First-principles data

RPBE on r2SCAN geometries predicts that W impurity in cobalt disilicide (CoSi₂) (Fm3̄m, #225) (rich conditions defined by equilibrium with the elemental solids or by vacancy formation energies falling to zero, other intermetallic or compound phases disregarded) (remark: the same calculation in r2SCAN missed its lab check; this route is in doubt) has an equilibrium activation energy of diffusion by Co vacancies, from its most stable site (Co-rich) of 6.34 eV and an equilibrium activation energy of diffusion by Co vacancies, from its most stable site (Si-rich) of 3.37 eV.